[DFT (PBEsol)] Cl diffusion along the Σ27 (115)[1-10] symmetric tilt grain boundary in fcc Cu (remark: the same calculation in r2SCAN missed its lab check): E_m(Cl_Cu–V_Cu) along [1-10] = 0.73 eV, E_m(Cl_Cu–V_Cu) along [55-2] = 0.99 eV, diffusion barrier of the Cl interstitial or interstitialcy along [1-10] = 0.32 eV, diffusion barrier of the Cl interstitial or interstitialcy along [55-2] = 1.35 eV
[r2SCAN on r2SCAN+rVV10 geometries] a-Al2O3 with OH coverage of 7.2 nm⁻², C atom (bonded to 3 H and C; 2.3 Å above the adsorbate-free surface's top heavy atom) of intact adsorbed Hf(NEtMe)4, θ = 0.45 nm⁻² (remark: one small patch, and a learned potential made the glass; the surface is metastable, as it has a lower form; at best metastable, as a reacted form is lower): ground-state q_Bader(C) = -0.04 e, QTAIM charge of C in the presence of the core hole, including the hole's charge = -1.13 e, number of electrons gained by the adsorbate on core-hole formation from Bader analysis, which overestimates the charge transfer = 0.06
[RPBE//r2SCAN+rVV10] bare In0.5Ga0.5As(110), etch step *Ga + *AsH2 + HCl(g) → *Ga-Cl + AsH3(g) (HCl turning AsH2 into AsH3, with its Cl going to Ga; once the site has reacted with 2 HCl), 1.46 nm² cell (remark: not checked against measurements; a barrierless path may exist; a lower path may exist; the alloy is an ordered stand-in): activation energy from the adsorbed state = 0.58 eV, E(TS) − E(separated reactants) = 0.52 eV, E(TS) − E(adsorbed products) = 0.37 eV
[DFT (r2SCAN)] a-In–Ga–Zn–O with cation ratio In:Ga:Zn = 2:1:1, In atom (bonded to 5 O; 2.15 Å from the defect) at an O vacancy with one H 3.7 Å away (charge -1; as H on metal; the missing O was bonded to 1 In, 1 Ga and 1 Zn; the metals nearest to the vacant site are In at 2.2 Å, In at 2.6 Å, Ga at 3.3 Å, Zn at 3.6 Å and Ga at 3.8 Å) (remark: not checked against measurements; a learned potential made the glass; it may ionize in a larger cell; metals trap two of the electrons, and in HSE06 such forms are almost never as stable as charge +1; includes a lasting rearrangement of the glass; without the cell's charged background, about 0.2 eV higher per unit of positive charge; with the core hole its sign may differ): initial-state indium 1s core-electron binding energy minus its mean value in the film without defects = 0.45 eV, initial-state In 1s core-level binding energy shift relative to the same atom in the defect-free structure = 0.81 eV
[HSE06 on r2SCAN geometries] non-crystalline InGaZnO4 formed by cooling at 270 kelvin per picosecond, Zn atom (bonded to 4 O and 1 H; to 4 O without the defect; 2.21 Å from the defect) at an O vacancy holding one H (charge -1; as H on metal; the missing O was bonded to 1 In, 1 Ga and 2 Zn; nearest metals Ga at 1.7 Å, Zn at 1.9 Å, In at 2.1 Å, Zn at 2.2 Å and Zn at 3.4 Å) (remark: such values missed their lab check; a learned potential made the glass; metals trap two of the electrons, and in HSE06 such forms are almost never as stable as charge +1): electric quadrupole interaction constant C_Q(⁶⁷Zn) = 20.4 MHz
[r2SCAN+rVV10] single O atom adsorbed on the pristine β-Mo2N(001) surface (remark: this method missed its lab check on barriers; the slab's magnetism may be an artefact): lowest hopping diffusion barrier = 0.334 eV, hopping diffusion barrier along the second easiest direction = 0.510 eV
[hybrid DFT (HSE06)] rhombohedral Bi2Te3 (R-3m), P on Te's site, on the 6c site with 3 Bi + 2 Te neighbours at a mean 3.36 Å, with the pure elements as reservoirs (remark: not checked against measurements): formation energy with the Fermi level at midgap = 1.14 eV, ground-state defect charge for E_F − E_V = E_g/2 = -1 e, E_form at the VBM (q = -1) = 1.58 eV
[hybrid DFT (HSE06)] V_As+H near the interface of Al2O3 and Ga-terminated GaAs(001), depth 1.7 Å in GaAs from interface 1, upper cation-terminated GaAs(001)/Al2O3 interface (remark: one site in one model; includes a wider rearrangement of the stack; the passivant doesn't stay bonded at the defect; its depth differs with its charge; not checked against measurements): H binding energy E_b (free-atom reference, positive if bound, E_F at the GaAs CBM) = 2.76 eV
[r2SCAN+rVV10] galena (PbS), W_i (remark: the spin is unsure; a lower state may be missing): no. of unpaired electrons for defect charge +6 = 0.0, no. of unpaired electrons for defect charge +5 = 1, no. of unpaired electrons for defect charge +4 = 2
[HSE06 on r2SCAN geometries] AlSb (F-43m) with Te on 6.25% of the Sb sites (1.1×10²¹ cm⁻³), periodic array of neutral dopants, at the undoped r2SCAN+rVV10 lattice, no spin-orbit coupling (remark: not checked against measurements): E_F relative to the CB edge (undoped host, rigid bands, equal number of added electrons) = 0.273 eV, density of states at E_F with the host bands unperturbed and E_F shifted to give the same electron concentration = 7.5e+21 per eV per cm³
[DD-r2SCAN] ZB GaAs, Sn_Ga-V_As associate, ground-state structure at each charge state q: lowest eigenvalue of the elastic dipole tensor in charge state +2, with the Fermi level at the VBM (positive for lattice expansion) = 2.4 eV, middle eigenvalue of the elastic dipole tensor, charge state +2, E_F at the valence band maximum (positive for lattice expansion) = 6.0 eV, largest principal value of the elastic dipole tensor in charge state +2 with the Fermi level at the VBM (positive for lattice expansion) = 6.0 eV
[HSE06-D3(BJ) on r2SCAN+rVV10 geometries] parallel bilayer of MgCl2 on GaS in AbbA AbC stacking, atomic planes listed from the bottom, A/B/C for anions, layers strained to share one in-plane unit cell (remark: not checked against measurements): electrostatic potential offset between vacuum plateaus (top minus bottom) = 32.3 mV